Lu2AsPO8 [#119], (100)-plane biaxial strain: -1.6%
functional: PBEsol
remark: doubtful
ΔE vs. the undeformed cell: 8.206 meV/atom

CuAu-ordered In0.5Ga0.5Sb, uniaxially strained by -0.8% along [100]
functional: PBEsol
ΔE vs. the undeformed cell: 0.374 meV/atom
σ_uniaxial (tensile > 0): -0.494 GPa

fcc Ni, (111)-plane biaxial strain: +1.6%
functional: EAM (force field)
ΔE vs. the undeformed cell: 6.278 meV/atom
average of the two in-plane principal stresses (tension taken as positive): 5.495 GPa

TiTaO4 [#113], (001)-plane biaxial strain: -2.25%
functional: MACE-MPA-0 (machine-learned potential)
ΔE vs. the undeformed cell: 10.63 meV/atom
average of the two in-plane principal stresses (tension taken as positive): -6.712 GPa

W2Mo2S7Se [#156], (0001)-plane biaxial strain: +1%
functional: SevenNet-l3i5+D3(BJ) (machine-learned potential)
ΔE vs. the undeformed cell: 2.879 meV/atom
average of the two in-plane principal stresses (tension taken as positive): 2.557 GPa

Na4TiP2O9 [#67], uniaxially strained by +1% along [001]
functional: PBEsol
ΔE vs. the undeformed cell: 0.313 meV/atom
σ_uniaxial (tensile > 0): 0.786 GPa

ZrS2, atomically thin sheet, biaxial in-plane strain ε = +1%
functional: GFN1-xTB (tight binding)
ΔE vs. the undeformed cell: 1.656 meV/atom
avg. in-plane σ_2D (tension > 0): 0.629 N/m

WMoSe4 [P-6m2], -2% biaxial strain in the (0001) plane
functional: GFN1-xTB (tight binding)
remark: doubtful: it relaxed to a cell whose proportions differ from the given one's by over 8%
ΔE vs. the undeformed cell: 8.807 meV/atom
average of the two in-plane principal stresses (tension taken as positive): -3.766 GPa

Sc2InGaO6 [#164], (0001)-plane biaxial strain: -2%
functional: LDA
ΔE vs. the undeformed cell: 13.82 meV/atom
average of the two in-plane principal stresses (tension taken as positive): -9.609 GPa

HfZrN2F2 [#115], uniaxially strained by +2% along [110]
functional: PET-MAD-S 1.6 (machine-learned potential)
ΔE vs. the undeformed cell: 5.731 meV/atom
σ_uniaxial (tensile > 0): 8.029 GPa

ordered MoSe1.5Te0.5 [#156], uniaxially strained by +0.75% along [0001]
functional: LDA
ΔE vs. the undeformed cell: 0.223 meV/atom
σ_uniaxial (tensile > 0): 0.451 GPa

ordered W0.5Mo0.5O3 [#38], +3% strain along [010], no Poisson relaxation
functional: PET-OMat-S (machine-learned potential)
ΔE vs. the undeformed cell: 7.402 meV/atom
σ_uniaxial (tensile > 0): 5.115 GPa

Ca3Cu2FeO6 [P4/mmm], +0.5% biaxial strain in the (001) plane
functional: PET-OMat-S (machine-learned potential)
ΔE vs. the undeformed cell: 0.629 meV/atom
average of the two in-plane principal stresses (tension taken as positive): 1.650 GPa

SnGeSi4N8 [#6], (001)-plane biaxial strain: -1.5%
functional: GFN1-xTB (tight binding)
ΔE vs. the undeformed cell: 4.618 meV/atom
average of the two in-plane principal stresses (tension taken as positive): -4.239 GPa

AlBN2 [P-4m2], +3.6% shear strain between [100] and [001]
functional: r2SCAN
ΔE vs. the undeformed cell: 7.387 meV/atom
shear stress: 8.127 GPa

wurtzite Si0.5Ge0.5, +2.4% strain along [11-20], no Poisson relaxation
functional: r2SCAN
ΔE vs. the undeformed cell: 6.476 meV/atom
σ_uniaxial (tensile > 0): 4.016 GPa